We ran r²SCAN on substitutional F on the O site in amorphous In-Ga-O (In:Ga = 1:1) (charge +1, as a fluoride ion, with F bonded to Ga at 2.00 Å, Ga at 2.12 Å, In at 2.37 Å) (remark: a learned potential made the glass) and found that its highest harmonic wavenumber of the defect with the host atoms frozen is 366 cm⁻¹ and its Bader charge q_Bader of that F is -0.81 e.